α-cristobalite SiO₂(101) surface with 4.9 single silanols/nm², etch step (*O)3Si(OCH3) + HF(g) → (*O)2SiF(OCH3) + *OH (HF breaking the Si-O back bond), 1.63 nm² surface cell by r2SCAN+rVV10 (remark: charges from the smooth valence density) → Bader charge of the reacting Si atom at the transition state 3.24 e, Bader charge of the reacting O atom at the transition state -1.56 e, Bader charge of the reacting F atom at the transition state -0.81 e, Bader charge of the reacting H atom at the transition state 0.70 e